Relaxed structures from a DFT study of an SnS-type monolayer of SnS; at +4% strain along the zigzag axis with the other axis held

They can include metastable forms, forms that only their symmetry keeps from distorting, and reference structures, such as a clean host or a free molecule. Many lattices were held, and may come from another functional.

A free-standing sheet (2 S and 2 Sn atoms), relaxed in r2SCAN+rVV10:
4
Lattice="4.3359 0 0 0 4.1233 0 0 0 17" pbc="T T F"
S 1.105 0 6.941
Sn 2.557 2.062 7.673
Sn 0.005 0 9.327
S 1.457 2.062 10.059

A free-standing sheet (2 S and 2 Sn atoms), relaxed in r2SCAN:
4
Lattice="4.4848 0 0 0 4.1043 0 0 0 17" pbc="T T F"
S 1.172 0 6.947
Sn 2.627 2.052 7.708
Sn 0.024 0 9.292
S 1.478 2.052 10.053

A free-standing sheet (2 S and 2 Sn atoms), relaxed in PBEsol:
4
Lattice="4.0879 0 0 0 4.2065 0 0 0 17" pbc="T T F"
S 0.953 0 6.957
Sn 2.432 2.103 7.578
Sn 4.071 0 9.422
S 1.462 2.103 10.043

A free-standing sheet (2 S and 2 Sn atoms), relaxed in LDA:
4
Lattice="4.0279 0 0 0 4.1613 0 0 0 17" pbc="T T F"
S 0.916 0 6.974
Sn 2.411 2.081 7.558
Sn 3.997 0 9.442
S 1.464 2.081 10.026
